Relaxed structures from a DFT study of an ordered monolayer of the amine C18H39N (R-NH2 → RNH2*, R = octadecyl) on bare α-Al2O3(1-102)

They can include metastable forms, forms that only their symmetry keeps from distorting, and reference structures, such as a clean host or a free molecule. Many lattices were held, and may come from another functional. Learned potentials proposed many of the starting structures, and made any amorphous part.

A slab (12 Al, 18 C, 39 H, 1 N and 18 O atoms), relaxed in rev-vdW-DF2 with the first 10 atoms held:
88
Lattice="4.1846 -2.2544 0 2.4292 4.5089 0 0 0 54" pbc="T T F"
O 1.942 0.214 1
O 2.412 2.869 1
Al 1.066 1.7 1.405
Al 4.136 2.955 1.405
O 3.613 -1.349 1.92
O 4.373 1.151 1.92
Al 2.884 0.315 2.686
Al 6.163 1.457 2.686
O 1.775 1.754 3.135
O 3.791 3.577 3.135
O 3.475 -0.104 4.429
O 5.487 1.72 4.427
Al 5.289 -0.198 4.822
Al 4.408 3.176 4.819
O 1.23 0.343 5.532
O 2.91 2.348 5.537
Al 3.035 0.636 6.236
Al 2.172 4.02 6.259
O 2.837 -1.286 6.622
O 4.849 0.548 6.621
O 2.344 0.921 7.92
O 2.766 3.612 7.963
Al 2.148 -1.036 8.354
Al 5.455 0.141 8.36
O 3.965 -0.705 9.112
O 4.705 1.773 9.131
Al 3.094 0.974 9.619
Al 2.396 4.267 9.847
O 1.762 -0.209 10.122
O 2.212 2.437 10.119
H 2.545 -1.324 11.203
N 3.395 -1.821 11.593
H 4.921 -0.371 11.558
H 5.521 1.943 12.23
C 4.233 -0.82 12.303
H 3.591 -0.019 12.72
H 1.402 -0.071 13.026
H 2.595 2.1 13.168
C 0.877 0.819 13.42
C 1.891 1.819 13.977
H 4.4 -1.793 14.235
H 5.55 0.499 14.261
H 3.155 0.341 14.933
H 4.426 2.525 14.893
C 2.665 1.301 15.188
C 3.713 2.284 15.707
H 1.953 1.062 16.002
H 3.223 3.243 15.966
H 3.815 -1.52 16.653
H 4.975 0.806 16.662
C 4.481 1.763 16.921
C 5.521 2.745 17.456
H 2.597 -0.808 17.714
H 3.762 1.516 17.728
H 1.429 1.187 18.417
H 2.585 3.514 18.419
C 6.276 2.218 18.676
C 0.703 0.941 19.218
H 4.394 -0.356 19.477
H 5.551 1.974 19.477
H 1.948 -0.547 20.179
H 3.223 1.634 20.179
C 1.456 0.411 20.437
C 2.498 1.388 20.98
H 0.731 0.167 21.238
H 2.005 2.345 21.24
H 3.741 -0.103 21.939
H 5.025 2.069 21.938
C 3.252 0.856 22.198
C 4.297 1.83 22.74
H 2.527 0.614 23
H 3.809 2.791 22.993
H 0.216 0.239 23.696
H 5.526 0.337 23.711
C 5.046 1.302 23.962
C 6.097 2.272 24.497
H 3.186 -1.269 24.734
H 4.318 1.072 24.765
H 2.007 0.69 25.45
H 3.138 3.045 25.498
C 2.653 4.014 25.731
C 1.274 0.485 26.254
H 0.79 1.454 26.472
H 6.106 1.542 26.535
H 2.501 -0.983 27.304
C 2.002 -0.019 27.498
H 2.77 0.695 27.837
H 1.297 -0.174 28.332

A slab (12 Al, 18 C, 39 H, 1 N and 18 O atoms), relaxed in rev-vdW-DF2 with the first 10 atoms held:
88
Lattice="4.1846 -2.2544 0 2.4292 4.5089 0 0 0 54" pbc="T T F"
O 1.942 0.214 1
O 2.412 2.869 1
Al 1.066 1.7 1.405
Al 4.136 2.955 1.405
O 3.613 -1.349 1.92
O 4.373 1.151 1.92
Al 2.884 0.315 2.686
Al 6.163 1.457 2.686
O 1.775 1.754 3.135
O 3.791 3.577 3.135
O 3.475 -0.105 4.427
O 5.487 1.72 4.429
Al 5.286 -0.205 4.819
Al 4.41 3.183 4.821
O 1.233 0.343 5.537
O 2.911 2.346 5.532
Al 2.164 4.015 6.238
Al 3.034 0.645 6.259
O 2.847 -1.282 6.622
O 4.85 0.538 6.622
O 2.782 3.593 7.922
O 2.365 0.92 7.964
Al 2.175 -1.002 8.364
Al 5.433 0.102 8.354
O 3.948 -0.733 9.13
O 4.711 1.798 9.105
Al 2.417 4.244 9.622
Al 3.111 0.985 9.83
O 1.694 -0.194 10.127
O 2.143 2.487 10.123
H 4.898 0.162 11.222
N 4.052 0.678 11.586
H 5.179 2.427 11.69
H 3.479 0.057 12.168
C 4.574 1.808 12.378
H 3.74 2.465 12.674
H 0.495 0.375 13.27
H 1.771 2.69 13.279
C 5.402 1.346 13.576
C 3.973 -2.127 14.087
H 3.449 -1.185 14.344
H 4.727 1.036 14.398
H 2.334 0.851 15.003
H 3.491 3.181 15.052
C 3 4.141 15.305
C 1.621 0.614 15.818
H 1.136 1.574 16.078
H 2.292 3.904 16.123
H 2.885 -0.866 16.769
H 4.148 1.324 16.768
C 2.389 0.089 17.031
C 3.429 1.069 17.572
H 1.67 -0.161 17.836
H 2.933 2.021 17.842
H 4.687 -0.421 18.513
H 5.953 1.764 18.527
C 4.192 0.532 18.782
C 5.232 1.509 19.329
H 3.473 0.277 19.585
H 4.737 2.462 19.599
H 1.142 -0.056 20.285
H 2.301 2.27 20.271
C 1.808 3.224 20.54
C 2.85 4.198 21.087
H 5.271 0.717 21.342
H 4.112 -1.612 21.358
H 2.946 0.373 22.046
H 4.102 2.703 22.028
C 3.609 3.657 22.298
C 2.221 0.122 22.846
H 1.728 1.077 23.111
H 2.887 3.403 23.099
H 3.463 -1.372 23.802
H 4.752 0.791 23.805
C 2.975 -0.413 24.063
C 4.02 0.56 24.604
H 3.532 1.524 24.846
H 2.25 -0.655 24.865
H 1.066 1.335 25.603
H 2.361 3.488 25.552
C 4.764 0.048 25.837
C 5.813 1.03 26.357
H 4.035 -0.171 26.642
H 5.328 2 26.571
H 2.854 1.821 27.416
C 2.357 2.788 27.604
H 3.126 3.503 27.938
H 1.652 2.64 28.439

A slab (12 Al, 18 C, 39 H, 1 N and 18 O atoms), relaxed in rev-vdW-DF2 with the first 10 atoms held:
88
Lattice="4.1846 -2.2544 0 2.4292 4.5089 0 0 0 54" pbc="T T F"
O 1.942 0.214 1
O 2.412 2.869 1
Al 1.066 1.7 1.405
Al 4.136 2.955 1.405
O 3.613 -1.349 1.92
O 4.373 1.151 1.92
Al 2.884 0.315 2.686
Al 6.163 1.457 2.686
O 1.775 1.754 3.135
O 3.791 3.577 3.135
O 3.476 -0.105 4.43
O 5.487 1.72 4.427
Al 5.29 -0.199 4.822
Al 4.408 3.176 4.82
O 1.23 0.342 5.531
O 2.911 2.348 5.538
Al 3.036 0.635 6.236
Al 2.172 4.02 6.26
O 2.839 -1.286 6.625
O 4.85 0.547 6.622
O 2.342 0.922 7.917
O 2.768 3.616 7.966
Al 2.151 -1.04 8.361
Al 5.453 0.144 8.365
O 3.966 -0.707 9.117
O 4.701 1.77 9.123
Al 3.084 0.974 9.612
Al 2.413 4.28 9.832
O 1.771 -0.207 10.131
O 2.21 2.439 10.119
H 2.772 -1.186 11.532
H 5.025 1.697 11.587
N 5.739 2.436 11.624
H 1.538 1.284 12.318
H 2.864 3.542 12.742
C 6.508 2.242 12.867
C 0.895 1.087 13.196
H 4.544 -0.223 13.425
H 5.821 2.11 13.726
H 3.472 1.876 14.129
H 2.228 -0.308 14.163
C 1.716 0.641 14.414
C 2.75 1.635 14.934
H 1.023 0.388 15.242
H 2.256 2.59 15.194
H 4.016 0.16 15.889
H 5.252 2.368 15.929
C 3.507 1.107 16.154
C 4.528 2.092 16.72
H 2.779 0.84 16.947
H 4.018 3.034 16.998
H 0.431 0.535 17.684
H 1.605 2.855 17.655
C 5.289 1.55 17.93
C 3.895 -1.982 18.484
H 4.568 1.286 18.729
H 3.396 -1.032 18.759
H 2.233 0.964 19.44
H 3.396 3.287 19.421
C 2.902 4.24 19.693
C 1.513 0.706 20.242
H 1.018 1.658 20.515
H 2.182 3.982 20.495
H 2.768 -0.789 21.18
H 4.037 1.394 21.2
C 2.275 0.164 21.451
C 3.316 1.137 22.002
H 1.554 -0.092 22.253
H 2.821 2.09 22.273
H 4.568 -0.358 22.942
H 5.842 1.821 22.971
C 4.074 0.595 23.212
C 5.113 1.568 23.767
H 3.351 0.339 24.011
H 4.619 2.522 24.033
H 2.172 2.327 24.719
H 1.021 -0.01 24.774
C 5.859 1.025 24.986
C 2.706 4.251 25.557
H 3.966 -1.557 25.811
H 5.126 0.767 25.776
H 3.926 2.757 26.535
H 2.786 0.443 26.602
C 3.43 3.711 26.791
C 2.026 0.182 27.358
H 2.683 3.464 27.569
H 1.544 1.122 27.674
H 2.552 -0.237 28.231

A slab (36 Al, 36 C, 78 H, 2 N and 54 O atoms), relaxed in rev-vdW-DF2 with the first 30 atoms held:
206
Lattice="-5.94 9.0178 0 -6.6137 -2.2544 0 0 0 54" pbc="T T F"
O -4.201 0.615 1
O -2.243 2.468 1
O -8.386 2.869 1
O -6.427 4.723 1
O -10.612 6.977 1
O -5.957 7.378 1
Al -5.548 -0.554 1.405
Al -2.478 0.701 1.405
Al -6.662 2.955 1.405
Al -3.119 3.955 1.405
Al -10.847 5.209 1.405
Al -7.303 6.209 1.405
O -7.185 -1.349 1.92
O -6.425 1.151 1.92
O -4.756 3.16 1.92
O -8.941 5.415 1.92
O -3.996 5.66 1.92
O -8.181 7.914 1.92
Al -7.914 0.315 2.686
Al -4.635 1.457 2.686
Al -8.82 3.712 2.686
Al -5.485 4.824 2.686
Al -9.669 7.078 2.686
Al -6.391 8.221 2.686
O -4.839 -0.501 3.135
O -2.823 1.323 3.135
O -9.023 1.754 3.135
O -7.008 3.577 3.135
O -11.192 5.831 3.135
O -6.594 6.263 3.135
O -7.322 -0.106 4.432
O -5.311 1.717 4.429
O -9.495 3.976 4.43
O -4.892 4.405 4.427
O -9.081 6.66 4.428
O -7.068 8.486 4.429
Al -5.507 -0.198 4.825
Al -2.208 0.927 4.823
Al -6.388 3.174 4.817
Al -3.08 4.3 4.82
Al -10.573 5.441 4.822
Al -7.271 6.566 4.817
O -3.702 0.094 5.541
O -7.887 2.344 5.533
O -2.956 2.595 5.535
O -7.136 4.854 5.528
O -5.46 6.861 5.53
O -11.322 7.11 5.538
Al -7.754 0.631 6.247
Al -8.633 4.022 6.232
Al -5.338 5.157 6.232
Al -6.203 8.534 6.245
Al -4.443 1.756 6.266
Al -9.525 7.41 6.264
O -5.942 0.541 6.638
O -1.351 0.97 6.634
O -5.521 3.228 6.616
O -3.524 5.057 6.622
O -9.709 5.481 6.629
O -7.706 7.308 6.617
O -8.458 0.925 7.923
O -8.006 3.603 7.917
O -6.025 5.439 7.929
O -5.59 8.111 7.93
O -4.227 -1.332 7.965
O -3.858 1.377 7.97
Al -9.556 2.364 8.345
Al -6.181 3.462 8.339
Al -7.141 6.898 8.348
Al -5.3 0.132 8.405
Al -2.068 1.227 8.379
Al -10.375 5.785 8.379
O -6.837 -0.704 9.138
O -1.889 -0.465 9.128
O -6.11 1.787 9.132
O -4.427 3.819 9.132
O -10.264 4.044 9.137
O -8.589 6.019 9.131
Al -7.713 0.974 9.635
Al -8.366 4.242 9.63
Al -5.281 5.511 9.643
Al -5.946 8.771 9.654
Al -4.224 2.032 9.89
Al -9.437 7.735 9.872
O -4.44 0.215 10.131
O -2.435 2.075 10.127
O -8.586 2.476 10.09
O -6.643 4.337 10.14
O -10.843 6.547 10.107
O -6.19 6.976 10.118
H -5.895 3.207 11.281
H -7.603 6.988 11.319
H -0.863 0.591 11.605
N -5.132 2.565 11.624
H -3.378 4.615 11.56
N -8.533 7.37 11.619
H -5.566 1.68 11.916
H -9.085 6.614 12.039
H -3.15 0.258 12.329
H -8.332 4.116 12.52
C -3.924 4.579 12.522
H -4.783 5.28 12.484
C -2.421 -0.529 12.583
C -1.012 0.052 12.566
H -6.201 8.262 12.638
C -4.403 3.154 12.771
H -5.585 -0.315 12.94
H -3.517 2.523 12.955
H -9.642 4.896 13.447
H -1.451 1.949 13.501
C -8.883 4.087 13.481
H -2.648 -0.881 13.603
C -9.568 2.729 13.635
H -6.608 5.752 13.645
C -0.813 1.064 13.691
H -8.773 1.959 13.686
H -5.03 3.119 13.684
C -5.981 -0.737 13.887
H -5.348 -1.62 14.106
H -3.957 1.104 14.449
H -1.18 0.627 14.64
H -7.17 3.494 14.643
C -7.905 4.323 14.634
H -3.468 4.95 14.617
C -7.151 5.649 14.605
H -7.874 6.487 14.641
H -6.469 1.172 14.777
H -4.827 7.191 14.833
C -5.866 0.276 15.027
C -4.44 0.709 15.358
H -8.453 4.242 15.594
H -3.843 -0.173 15.656
H -2.652 2.838 15.721
H -5.463 4.933 15.755
C -6.174 5.784 15.773
C -5.391 7.094 15.782
H -6.099 7.947 15.801
H -6.34 -0.149 15.935
H -9.705 6.375 16.024
H -5.079 2.586 16.227
C -4.374 1.764 16.461
C -2.975 2.346 16.658
H -6.732 5.687 16.725
H -2.252 1.524 16.83
H -10.331 4.11 16.946
H -7.906 2.322 17.024
C -11.042 4.96 16.963
C -10.264 6.274 16.975
H -10.98 7.119 16.995
H -7.99 7.846 17.184
H -4.736 1.328 17.413
H -3.661 4.128 17.68
C -2.889 3.344 17.81
C -8.128 1.746 17.944
H -4.995 7.115 17.909
H -7.35 0.96 18.001
H -8.567 5.575 18.126
C -9.293 6.412 18.147
C -8.541 7.742 18.141
H -3.333 -0.445 18.158
H -0.335 0.332 18.326
H -6.479 3.971 18.369
H -3.146 2.833 18.759
H -8.812 3.423 19.132
H -9.848 6.308 19.1
C -8.01 2.661 19.162
C -0.897 0.238 19.277
H -1.642 1.057 19.269
H -5.849 2.59 19.269
C -6.651 3.353 19.272
H -6.825 7.089 19.29
C -7.565 7.913 19.304
H -5.32 -0.342 19.453
H -4.979 5.528 19.721
H -8.196 2.07 20.081
H -8.113 7.813 20.261
C -5.844 -0.46 20.424
C -6.555 -1.813 20.451
H -6.597 0.351 20.463
C -6.515 4.227 20.519
H -7.32 4.985 20.525
H -11.742 6.393 20.454
H -3.601 1.21 20.551
H -4.354 4.161 20.645
C -5.158 4.922 20.632
H -10.046 4.791 21.082
H -0.502 0.34 21.401
H -6.683 3.605 21.42
H -4.095 -1.094 21.518
C -4.122 1.073 21.514
C -4.838 -0.276 21.56
H -4.836 1.906 21.624
H -5.819 6.595 21.835
C -5.034 5.815 21.867
C -10.278 4.223 22.006
H -9.497 3.441 22.078
H -3.372 1.166 22.316
H -5.358 -0.389 22.53
H -8.515 6.361 22.455
H -5.242 5.215 22.774
H -10.941 5.95 23.119
C -10.174 5.159 23.211
C -8.792 5.793 23.36
H -8.016 5.024 23.511
H -10.426 4.597 24.129
H -8.75 6.486 24.215

A slab (36 Al, 36 C, 78 H, 2 N and 54 O atoms), relaxed in rev-vdW-DF2 with the first 30 atoms held:
206
Lattice="12.5537 -6.7633 0 2.4292 4.5089 0 0 0 54" pbc="T T F"
O 10.311 -4.295 1
O 6.126 -2.041 1
O 10.781 -1.64 1
O 1.942 0.214 1
O 6.597 0.615 1
O 2.412 2.869 1
Al 9.435 -2.809 1.405
Al 12.505 -1.554 1.405
Al 5.251 -0.554 1.405
Al 8.32 0.701 1.405
Al 1.066 1.7 1.405
Al 4.136 2.955 1.405
O 11.982 -5.858 1.92
O 7.798 -3.603 1.92
O 12.742 -3.358 1.92
O 3.613 -1.349 1.92
O 8.558 -1.104 1.92
O 4.373 1.151 1.92
Al 11.253 -4.194 2.686
Al 14.532 -3.052 2.686
Al 7.069 -1.94 2.686
Al 10.348 -0.797 2.686
Al 2.884 0.315 2.686
Al 6.163 1.457 2.686
O 10.144 -2.755 3.135
O 12.16 -0.932 3.135
O 5.96 -0.501 3.135
O 7.975 1.322 3.135
O 1.775 1.754 3.135
O 3.791 3.577 3.135
O 11.843 -4.614 4.428
O 13.857 -2.787 4.428
O 7.661 -2.361 4.431
O 9.671 -0.535 4.431
O 3.475 -0.105 4.429
O 5.487 1.718 4.429
Al 13.652 -4.71 4.816
Al 9.476 -2.458 4.822
Al 12.778 -1.325 4.824
Al 5.289 -0.204 4.823
Al 8.59 0.925 4.822
Al 4.411 3.176 4.816
O 9.602 -4.166 5.539
O 11.282 -2.162 5.534
O 5.413 -1.913 5.53
O 7.093 0.091 5.537
O 1.233 0.344 5.531
O 2.91 2.349 5.53
Al 7.225 -1.621 6.243
Al 10.531 -0.491 6.248
Al 3.033 0.642 6.236
Al 2.169 4.02 6.237
Al 11.399 -3.863 6.259
Al 6.356 1.759 6.254
O 11.222 -5.792 6.631
O 13.22 -3.962 6.615
O 7.015 -3.541 6.628
O 9.04 -1.722 6.63
O 2.844 -1.284 6.616
O 4.841 0.549 6.63
O 6.538 -1.325 7.917
O 11.155 -0.897 7.926
O 2.326 0.925 7.93
O 2.799 3.582 7.93
O 10.762 -3.59 7.965
O 6.928 1.375 7.959
Al 13.763 -4.38 8.342
Al 2.197 -1.057 8.342
Al 10.546 -5.5 8.383
Al 6.302 -3.27 8.366
Al 9.657 -2.157 8.372
Al 5.458 0.139 8.375
O 12.336 -5.252 9.143
O 8.147 -2.972 9.125
O 13.102 -2.722 9.119
O 3.943 -0.697 9.128
O 8.89 -0.465 9.118
O 4.688 1.779 9.152
Al 7.286 -1.288 9.64
Al 3.073 0.986 9.632
Al 2.433 4.238 9.631
Al 10.783 -0.253 9.656
Al 11.469 -3.505 9.872
Al 6.592 2.006 9.871
O 10.078 -4.707 10.113
O 5.948 -2.461 10.087
O 10.522 -2.005 10.106
O 6.383 0.181 10.102
O 2.191 2.468 10.137
O 1.727 -0.185 10.154
H 13.223 -4.378 11.258
H 2.614 -1.323 11.353
N 12.408 -3.82 11.609
H 4.894 -0.342 11.634
H 13.4 -1.978 11.657
N 5.888 2.642 11.652
H 11.826 -4.412 12.211
H 5.587 1.86 12.247
C 12.994 -2.703 12.389
H 5.845 -2.57 12.412
C 4.406 -0.984 12.392
H 7.05 -0.389 12.562
H 2.078 2.76 12.83
H 12.181 -2.158 12.901
H 0.578 0.541 12.95
C 5.499 -1.781 13.102
H 3.857 -0.347 13.11
C 14.063 -3.211 13.355
H 8.168 -2.47 13.453
C 6.687 -0.893 13.479
H 9.431 -0.314 13.536
C 0.083 0.09 13.833
H 5.09 -2.28 14.003
C 7.841 -1.656 14.13
H 13.58 -3.697 14.224
H 6.355 -0.084 14.161
H 4.068 3.15 14.16
H 2.666 0.954 14.306
H 12.124 -5.852 14.371
C 9.034 -0.762 14.467
H 10.535 -2.323 14.586
H 9.35 -4.653 14.68
C 1.158 -0.534 14.723
H 7.482 -2.154 15.053
H 8.688 0.088 15.087
C 10.159 -1.486 15.208
C 2.238 0.439 15.188
H 3.755 -1.088 15.365
H 4.894 1.166 15.398
C 11.317 -0.565 15.596
H 3.113 3.496 15.602
H 1.786 1.237 15.807
H 12.842 -2.081 15.887
H 11.536 -4.323 16.027
C 3.361 -0.245 15.965
H 9.749 -1.956 16.124
H 8.483 -4.205 16.151
C 4.512 0.691 16.324
H 6.034 -0.843 16.416
H 7.203 1.392 16.441
C 12.39 -1.241 16.45
C 11.06 -4.793 16.911
H 2.95 -0.705 16.885
C 5.665 -0.007 17.041
H 4.135 1.522 16.951
H 12.584 -6.298 17.206
H 13.684 -4.013 17.318
H 11.914 -1.702 17.338
C 6.825 0.929 17.374
H 10.601 -3.959 17.477
H 8.372 -0.583 17.476
H 7.101 -2.858 17.562
C 12.136 -5.457 17.768
H 5.29 -0.474 17.973
H 6.452 1.768 17.994
C 7.977 0.24 18.102
C 13.244 -4.5 18.21
H 2.209 0.739 18.413
C 6.684 -3.319 18.478
H 3.36 2.99 18.495
H 11.667 -5.915 18.661
H 10.676 -0.298 18.663
H 12.806 -3.68 18.811
H 9.372 -2.565 18.832
H 7.589 -0.243 19.021
C 1.8 1.579 19.007
H 6.273 -2.482 19.074
C 7.803 -3.994 19.27
C 2.943 2.514 19.405
H 4.465 0.984 19.54
C 8.903 -3.034 19.72
H 3.189 -1.28 19.671
H 1.371 1.116 19.917
H 10.415 -4.554 20.005
H 2.545 3.343 20.019
H 11.555 -2.299 20.119
H 9.796 0.019 20.158
C 4.065 1.807 20.164
H 8.451 -2.203 20.294
C 9.978 -3.709 20.571
C 5.209 2.733 20.574
H 6.728 1.194 20.686
H 5.473 -1.093 20.78
C 11.096 -2.767 21.013
H 3.647 1.32 21.066
H 2.382 -0.961 21.209
H 12.589 -4.314 21.268
H 13.766 -2.083 21.301
C 6.341 2.02 21.314
H 9.503 -4.158 21.464
H 10.664 -1.932 21.598
C 5.066 -1.563 21.695
C 12.186 -3.454 21.838
H 6.598 -3.109 21.852
C 13.336 -2.523 22.221
H 5.938 1.542 22.228
H 4.677 -0.731 22.311
C 6.188 -2.277 22.448
H 2.295 2.687 22.461
H 7.018 -1.593 22.687
H 11.739 -3.883 22.755
H 12.938 -1.67 22.801
C 14.435 -3.221 23.021
H 2.714 4.227 23.251
H 5.819 -2.701 23.397
H 14.045 -3.608 23.976

A slab (36 Al, 36 C, 78 H, 2 N and 54 O atoms), relaxed in rev-vdW-DF2 with the first 30 atoms held:
206
Lattice="-5.94 9.0178 0 -6.6137 -2.2544 0 0 0 54" pbc="T T F"
O -4.201 0.615 1
O -2.243 2.468 1
O -8.386 2.869 1
O -6.427 4.723 1
O -10.612 6.977 1
O -5.957 7.378 1
Al -5.548 -0.554 1.405
Al -2.478 0.701 1.405
Al -6.662 2.955 1.405
Al -3.119 3.955 1.405
Al -10.847 5.209 1.405
Al -7.303 6.209 1.405
O -7.185 -1.349 1.92
O -6.425 1.151 1.92
O -4.756 3.16 1.92
O -8.941 5.415 1.92
O -3.996 5.66 1.92
O -8.181 7.914 1.92
Al -7.914 0.315 2.686
Al -4.635 1.457 2.686
Al -8.82 3.712 2.686
Al -5.485 4.824 2.686
Al -9.669 7.078 2.686
Al -6.391 8.221 2.686
O -4.839 -0.501 3.135
O -2.823 1.323 3.135
O -9.023 1.754 3.135
O -7.008 3.577 3.135
O -11.192 5.831 3.135
O -6.594 6.263 3.135
O -7.322 -0.106 4.431
O -5.31 1.718 4.428
O -9.495 3.975 4.43
O -4.893 4.405 4.427
O -9.081 6.659 4.428
O -7.067 8.487 4.429
Al -5.506 -0.198 4.824
Al -2.208 0.927 4.823
Al -6.388 3.174 4.817
Al -3.08 4.3 4.82
Al -10.573 5.441 4.822
Al -7.271 6.566 4.818
O -3.702 0.094 5.541
O -7.887 2.344 5.533
O -2.956 2.595 5.535
O -7.136 4.854 5.528
O -5.459 6.861 5.529
O -11.321 7.11 5.538
Al -7.754 0.632 6.247
Al -8.633 4.022 6.233
Al -5.339 5.156 6.232
Al -6.203 8.534 6.244
Al -4.443 1.756 6.266
Al -9.525 7.41 6.263
O -5.942 0.542 6.637
O -1.35 0.97 6.632
O -5.523 3.227 6.616
O -3.525 5.057 6.622
O -9.709 5.48 6.629
O -7.706 7.307 6.616
O -8.458 0.926 7.923
O -8.008 3.601 7.918
O -6.024 5.438 7.93
O -5.588 8.11 7.928
O -4.226 -1.332 7.965
O -3.857 1.376 7.969
Al -9.558 2.364 8.345
Al -6.182 3.462 8.339
Al -7.141 6.896 8.347
Al -5.302 0.133 8.404
Al -2.066 1.228 8.377
Al -10.374 5.783 8.379
O -6.837 -0.704 9.137
O -1.887 -0.465 9.123
O -6.111 1.786 9.132
O -4.426 3.817 9.129
O -10.264 4.043 9.137
O -8.589 6.018 9.132
Al -7.714 0.976 9.636
Al -8.367 4.24 9.633
Al -5.28 5.507 9.647
Al -5.945 8.771 9.65
Al -4.22 2.031 9.887
Al -9.436 7.738 9.868
O -4.44 0.216 10.13
O -2.432 2.072 10.126
O -8.59 2.475 10.096
O -6.644 4.332 10.136
O -10.843 6.548 10.108
O -6.19 6.976 10.118
H -5.904 3.169 11.276
H -7.594 6.999 11.303
H -3.463 4.719 11.531
H -0.927 0.616 11.565
N -5.117 2.56 11.624
N -8.526 7.374 11.61
H -5.515 1.667 11.942
H -9.076 6.612 12.016
H -5.022 5.245 12.302
H -3.186 0.223 12.381
C -1.037 0.091 12.538
C -4.08 4.673 12.45
C -2.42 -0.542 12.592
H -8.676 4.495 12.555
H -6.194 8.331 12.618
C -4.41 3.22 12.747
H -10.366 4.991 12.763
H -5.607 -0.312 12.888
H -3.471 2.67 12.928
C -9.513 4.51 13.284
H -1.5 2.013 13.404
C -0.865 1.136 13.638
C -9.914 3.065 13.598
H -8.534 8.094 13.613
H -5.021 3.159 13.667
C -6.04 -0.657 13.85
H -9.011 2.462 13.82
H -7.152 5.99 13.861
H -5.425 -1.526 14.156
H -3.972 1.108 14.366
H -9.592 6.351 14.429
H -3.919 5.306 14.518
C -9.124 5.353 14.515
H -1.249 0.727 14.594
H -6.507 1.331 14.56
C -7.63 5.582 14.775
C -5.95 0.438 14.914
H -7.118 4.623 14.989
H -5.636 7.498 15.189
C -4.526 0.848 15.283
H -9.578 4.905 15.419
H -2.66 2.892 15.455
H -3.993 -0.019 15.718
H -6.483 0.101 15.825
H -8.11 7.433 15.764
H -5.135 2.834 15.887
C -7.441 6.565 15.937
C -6.025 7.101 16.148
C -4.47 2.026 16.256
C -3.064 2.597 16.442
H -5.343 6.276 16.439
H -7.879 2.492 16.532
H -10.793 6.915 16.513
H -2.388 1.803 16.82
H -0.733 0.002 16.9
H -7.804 6.1 16.875
H -3.722 4.572 17.019
H -4.887 1.724 17.235
C -5.987 8.205 17.21
C -3.017 3.798 17.384
C -8.239 2.16 17.526
C -11.213 6.539 17.465
H -6.39 4.262 17.745
H -3.426 -0.432 17.824
H -10.528 5.735 17.801
H -7.526 1.379 17.86
H -5.934 -0.533 18.145
H -8.876 4.131 18.149
H -6.4 7.813 18.16
H -3.39 3.499 18.383
C -5.27 -1.348 18.496
C -8.196 3.332 18.506
C -6.797 3.912 18.715
C -3.877 -0.781 18.773
H -2.065 1.309 19.043
H -4.924 5.959 19.025
H -6.116 3.105 19.051
H -9.157 7.423 19.136
H -5.716 -1.711 19.443
H -4.552 1.165 19.44
H -7.423 5.875 19.377
H -8.603 3.005 19.482
C -6.763 5.056 19.728
C -3.866 0.366 19.785
C -2.475 0.961 20.011
C -5.361 5.611 19.981
H -7.297 0.817 20.216
H -4.703 4.793 20.334
H -10.111 5.401 20.289
H -1.789 0.165 20.36
H -4.279 0.013 20.75
H -3.164 2.902 20.677
H -7.198 4.709 20.685
H -5.998 7.569 20.65
C -2.457 2.117 21.011
C -5.333 6.753 20.999
C -7.684 0.481 21.198
C -10.548 5.06 21.248
H -5.859 2.605 21.398
H -6.98 -0.299 21.549
H -9.887 4.248 21.609
H -8.658 7.118 21.563
H -8.363 2.435 21.819
H -11.178 7.026 21.888
H -2.838 1.764 21.989
H -5.764 6.401 21.956
C -7.664 1.656 22.177
C -10.521 6.213 22.253
C -6.271 2.258 22.36
C -9.115 6.759 22.5
H -5.568 1.512 22.767
H -8.453 5.977 22.908
H -6.285 3.117 23.049
H -8.058 1.322 23.155
H -10.963 5.871 23.208
H -9.121 7.598 23.214
